{"compound": "the aqueous cleavage of the Si-O bond of Si(OH)F2-OSiH3 (a cluster model of SiO2) by F⁻", "system": "1 further explicit water, etchant at 1 mol/L, associative path", "method": "ωB97M-V/SMD//B3LYP-D4", "remark": "this method missed its lab check; with so few waters the separated reactants lie too high, so the etchant seems too reactive", "electronic energy of the reactant complex relative to the isolated reactants [kJ/mol]": -58.4, "electronic energy of the first transition state (Si-F bond formation) relative to the separated reactants [kJ/mol]": -58.8, "E_el(adduct intermediate) − E_el(separated reactants) [kJ/mol]": -108.3, "ΔE(TS2, Si–O cleavage + H transfer) vs. separated reactants [kJ/mol]": -17.6, "relative electronic energy of the product complex (separated reactants set to zero) [kJ/mol]": -102.9}
{"compound": "wet-etch step in which acid hydrolysis with H₃O⁺(aq) breaks the Si-O bond of Si(OH)₃-OB(OH)₂ (model cluster for borosilicate glass)", "system": "3 further explicit waters, etchant at 1 mol/L, associative path", "method": "ωB97M-V/SMD//B3LYP-D4", "remark": "this method missed its lab check; probably too high, as the hydronium must stay beside the bond", "electronic energy of the reactant complex relative to the isolated reactants [kJ/mol]": -40.6, "electronic energy of the first saddle point (Si–O bond making with H transfer) relative to the separated-reactant asymptote [kJ/mol]": 15.2, "E_el(adduct intermediate) − E_el(separated reactants) [kJ/mol]": 6.5, "ΔE(TS2, Si–O cleavage + H transfer) vs. separated reactants [kJ/mol]": 9.9, "relative electronic energy of the product complex (separated reactants set to zero) [kJ/mol]": -37.3}
{"compound": "H₃O⁺-mediated Sc–O bond hydrolysis in Sc(OH)₂(H₂O)–OSc(OH)₂(H₂O) (Sc₂O₃ cluster model) in aqueous solution", "system": "3 further explicit waters, etchant at 1 mol/L, hydrolysis", "method": "ωB97M-V/SMD//B3LYP-D4", "remark": "this method missed its lab check; includes the metal's uptake of water; the metal may hold too few waters; forms with a further bridge, which can be much lower, were left out", "electronic energy of the reactant complex relative to the isolated reactants [kJ/mol]": -202.8, "relative electronic energy of the Sc–O cleavage transition state (separated reactants as zero) [kJ/mol]": -157.5, "relative electronic energy of the product complex (separated reactants set to zero) [kJ/mol]": -158.1}
{"compound": "cleavage of the Hf–O bond by HF in water for the Hf(OH)₃-OHf(OH)₃ cluster model of HfO₂", "system": "3 further explicit waters, etchant at 1 mol/L, a path on which the metal first binds the new group", "method": "ωB97M-V/SMD//B3LYP-D4", "remark": "this method missed its lab check; includes the metal's uptake of water; the metal may hold too few waters; forms with a further bridge, which can be much lower, were left out", "electronic energy of the reactant complex relative to the isolated reactants [kJ/mol]": -153.6, "electronic energy of the first transition state (Hf-F bond formation) relative to the separated reactants [kJ/mol]": -153.0, "electronic energy, with respect to the isolated reactants, of the intermediate with the bond unbroken and a new group other than H2O bound to the metal centre [kJ/mol]": -219.5, "ΔE(TS2, Hf–O cleavage + H transfer) vs. separated reactants [kJ/mol]": -164.1, "relative electronic energy of the product complex (separated reactants set to zero) [kJ/mol]": -178.8}
{"compound": "aqueous cleavage of the Si-O bond of SiF-O at a corner of the cage Si4O6, whose other corners bear H (a cluster model of SiO2) by HF with H3O⁺", "system": "3 further explicit waters, etchant at 1 mol/L, its parts already together, associative path", "method": "ωB97M-V/SMD//B3LYP-D4", "remark": "this method missed its lab check", "electronic energy of the reactant complex relative to the isolated reactants [kJ/mol]": -23.3, "electronic energy of the first saddle point (Si–F bond making with H transfer) relative to the separated-reactant asymptote [kJ/mol]": -14.1, "E_el(adduct intermediate) − E_el(separated reactants) [kJ/mol]": -46.6, "ΔE(TS2, Si–O cleavage + H transfer) vs. separated reactants [kJ/mol]": -41.3, "relative electronic energy of the product complex (separated reactants set to zero) [kJ/mol]": -116.1}
{"compound": "aqueous cleavage of the B-N bond of B(OH)2-NHBH2 (a cluster model of boron nitride) by OH⁻", "system": "3 further explicit waters, etchant at 1 mol/L, associative path", "method": "ωB97M-V/SMD//B3LYP-D4", "remark": "this method missed its lab check", "electronic energy of the reactant complex relative to the isolated reactants [kJ/mol]": -58.0, "electronic energy of the first saddle point (B–O bond making with H transfer) relative to the separated-reactant asymptote [kJ/mol]": -14.0, "E_el(adduct intermediate) − E_el(separated reactants) [kJ/mol]": -76.4, "ΔE(TS2, B–N cleavage + H transfer) vs. separated reactants [kJ/mol]": 17.7, "relative electronic energy of the product complex (separated reactants set to zero) [kJ/mol]": -93.1}
{"compound": "scission of the Si-N bond of Si(NH₂)₂F-NHSiH₃ (a Si3N4 model cluster) by OH⁻ in aqueous solution", "system": "1 further explicit water, etchant at 1 mol/L, associative path", "method": "ωB97M-V/SMD//B3LYP-D4", "remark": "this method missed its lab check; with so few waters the separated reactants lie too high, so the etchant seems too reactive", "electronic energy of the reactant complex relative to the isolated reactants [kJ/mol]": -27.9, "electronic energy of the first transition state (Si-O bond formation) relative to the separated reactants [kJ/mol]": -8.6, "ΔE_el (separated reactants → INT1 adduct) [kJ/mol]": -89.5, "ΔE(TS2, H transfer) relative to separated reactants [kJ/mol]": -39.0, "ΔE_elec of INT2 (adduct) vs. separated reactants [kJ/mol]": -46.0, "E_elec of the Si–N cleavage/H-transfer transition state TS3 relative to the sum of the isolated reactant energies [kJ/mol]": -43.8}
{"compound": "aqueous cleavage of the Si-Si bond of SiH3-SiH3 (a cluster model of silicon) by OH⁻ with N(CH3)4⁺", "system": "3 further explicit waters, etchant at 1 mol/L, its parts already together, associative path", "method": "ωB97M-V/SMD//B3LYP-D4", "remark": "this method missed its lab check", "electronic energy of the reactant complex relative to the isolated reactants [kJ/mol]": -18.1, "electronic energy of the first transition state (Si-O bond formation) relative to the separated reactants [kJ/mol]": -23.3, "ΔE_el (separated reactants → INT1 adduct) [kJ/mol]": -31.2, "second-transition-state electronic energy ΔE measured from the isolated reactants (Si–Si bond scission) [kJ/mol]": -20.8, "electronic energy of the bond-cleaved second intermediate (new substituent at the center) measured from the reactants at infinite separation [kJ/mol]": -29.5, "TS3 electronic energy (H transfer, vs. free reactants) [kJ/mol]": -22.2}